DFT results

Task: estimate the DFT (PBEsol) result for the (100) facet of La2FeAlO6 (I4/m) (film thickness 8.1 Å) (remark: not the ground state).
Answer: ionization potential 4.71 eV

Task: estimate the optB86b-vdW result for the (010) surface of Pt5Ni (Cmmm) (17.4 Å film).
Answer: magnetic moment 0.22 μB/atom

Q: What does HSE06 hybrid DFT give for a (101)-oriented slab of RbIF (roughly 8 angstroms thick, using the ordered phase's crystallographic axes, outermost rubidium atoms replaced by sodium)?
A: The ionization potential is 5.95 eV.

Q: What does EAM (force field) give for AgCu2Al (Pmmn)?
A: The shear modulus (Hill average) is 26.57 GPa, the Young's modulus (Hill average) is 73.72 GPa, the Poisson's ratio (Hill average) is 0.387, the longitudinal speed of sound in a polycrystal is 4.421 km/s, the transverse speed of sound in a polycrystal is 1.897 km/s and the elastic Debye temperature is 260.4 K.

Q: What does WC give for the (110) facet of BeHgS2 (I-42d) (film thickness 3.8 Å) (remark: doubtful: it includes the strain energy of another functional's geometry)?
A: The surface energy is 0.35 J/m2.

Q: What does BEEF-vdW give for the (010) facet of Nb3WMo2 (Cm) (film thickness 6.4 Å)?
A: The work function is 4.28 eV.

Task: estimate the MS-B86bl result for the (110) surface of Mg2SeTe (I-42d) (17.5 Å film).
Answer: ionization potential 5.96 eV

Q: What does r2SCAN+D3(BJ)-ATM+SOC give for AuCu7Sn8 (P-3m1)?
A: The density of states within about 0.4 eV of the Fermi level is 0.314 states/eV per atom.

Task: estimate the DFT (PBEsol) result for Au3SnBiSb (Cmcm).
Answer: density of states within about 0.4 eV of the Fermi level 0.438 states/eV per atom, shear modulus (Hill average) 18.64 GPa, Young's modulus (Hill average) 52.20 GPa, highest zone-centre vibration of the computed cell 129.8 cm⁻¹, Poisson's ratio (Hill average) 0.401 and longitudinal speed of sound in a polycrystal 3.023 km/s

Task: estimate the HSE06 hybrid DFT result for neutral F_i in ordered Sn0.4375Si0.0625Ge0.5 (P1) (32-atom supercell).
Answer: theoretical gap between filled and empty levels 0.000 eV

Task: estimate the r2SCAN+D3(BJ) result for neutral N_C in Ti5NbCN5 (P3m1) (48-atom supercell).
Answer: density of states within about 0.4 eV of the Fermi level 0.373 states/eV per atom

Task: estimate the DFT (PBEsol) result for the (110) facet of ZrCu2Zn (Fm-3m) (film thickness 6.5 Å).
Answer: work function 4.05 eV

Q: What does r2SCAN meta-GGA give for F_N in Ti2ZnN MAX phase (1/8 substitution)?
A: The substitution energy is 1.12 eV.

Task: estimate the DFT (PBEsol) result for a (001)-oriented slab of MoCo2 (~8 Å slab cut parallel to {0001} of the hexagonal parent structure, with Ru occupying the outermost Co sites).
Answer: mean distance to the nearest neighbour 2.496 Å, height between the outermost atoms 6.590 Å and distance from a replaced site to the nearest atom of the rest of the film 2.536 Å

Task: estimate the optB88-vdW result for the (11-20) surface of SrAs (P-6m2) (14.4 Å film) (remark: doubtful).
Answer: density of states within about 0.2 eV of the Fermi level 0.222 states/eV per atom

Task: estimate the PET-OMat-S (machine-learned potential) result for the (001) surface of Sr2ZnO3 (C2/c) (17.7 Å film).
Answer: surface energy 0.88 J/m2

Q: What does HSE06 hybrid DFT give for Co3NiSiGe (Pmn21)?
A: The theoretical band gap is 0.00 eV.

Q: What does r2SCAN+rVV10 give for Zn_In (site 1 of 2) in In2Al5As7 (R3m) (1/6 substitution) (remark: doubtful)?
A: The net spin moment of the cell is 0.250 μB and the largest spin moment on one atom is 0.030 μB.

Task: estimate the r2SCAN+SOC result for the (010) surface of Ba2Zn2Al (C2/m) (9.9 Å film).
Answer: work function 2.49 eV

Task: estimate the DFT (PBEsol) result for a neutral Sn-on-Pb antisite in PbSn2S3 (P-1) (36-atom cell, from the pure elements).
Answer: formation energy -0.02 eV

Task: estimate the LDA+U result for VGeO4 (I41md).
Answer: magnetic moment 0.17 μB/atom

Task: estimate the DFT (PBEsol) result for neutral V_O (site 8 of 8) in SrCa3Sn4O12 (Pm) (40 atoms per supercell, pure elements as reference).
Answer: formation energy 4.33 eV

Task: estimate the HSE06 hybrid DFT result for the (010) facet of MnP-type vanadium monosulfide (film thickness 6.3 Å) (remark: doubtful: it includes the strain energy of another functional's geometry).
Answer: surface energy 1.08 J/m2

Task: estimate the rev-vdW-DF2 result for As_S (next to 1 Hf and 2 Ta) in HfTa2Pt2S10 (P-1) (1/20 substitution).
Answer: density of states within about 0.4 eV of the Fermi level 0.288 states/eV per atom

Task: estimate the HSE06 hybrid DFT result for SrPd2Au4 (I4/mmm).
Answer: density of states within about 0.4 eV of the Fermi level 0.232 states/eV per atom

Q: What does DFT (PBEsol) give for a (110)-oriented slab of Zr3Se (thickness ≈ 8 Å, Hf substituted for the outermost Zr)?
A: The density of states within about 0.2 eV of the Fermi level is 1.198 states/eV per atom.

Q: What does HSE06 hybrid DFT give for Li10CuAgO8 (C2/m) (remark: doubtful: two programs disagree under PBEsol)?
A: The theoretical band gap is 2.81 eV.

Task: estimate the rVV10 result for a neutral vanadium antisite on the tungsten site in W2VSnS8 (Imm2) (24-atom supercell).
Answer: density of states within about 0.4 eV of the Fermi level 0.394 states/eV per atom, spin polarisation near the Fermi level 17.51 %, net spin moment of the cell 2.091 μB and largest spin moment on one atom 0.971 μB

Task: estimate the r2SCAN meta-GGA result for the (110) facet of RuPt5Pd4 (P4/mmm) (film thickness 7.7 Å).
Answer: surface energy 2.07 J/m2

Task: estimate the r2SCAN+rVV10 result for BaRhCoSn2 (P4/nmm).
Answer: volume 22.0 Å³/atom

Task: estimate the HSE06 hybrid DFT result for neutral Al_Rh in Hf3Rh2PdAl3 (P31m) (27-atom supercell).
Answer: density of states within about 0.4 eV of the Fermi level 0.300 states/eV per atom

Q: What does HSE06 hybrid DFT give for the (100) facet of CoIn2 (Fddd) (film thickness 6.4 Å) (remark: doubtful)?
A: The density of states within about 0.2 eV of the Fermi level is 0.270 states/eV per atom and the spin polarisation near the Fermi level is 29.03 %.